Compound, Space group, Method, Number of electrons in occupied 5d states per Ta atom, EF-referenced center of mass of the occupied Ta 5d partial DOS [eV], Number of electrons in occupied 5d states per Au atom, EF-referenced center of mass of the occupied Au 5d partial DOS [eV], Number of electrons in occupied 3p states per Al atom, EF-referenced center of mass of the occupied Al 3p partial DOS [eV]
AlAuTa4C2, P-6m2, r2SCAN, 3.9, -3.67, 9.5, -5.11, 2.2, -3.57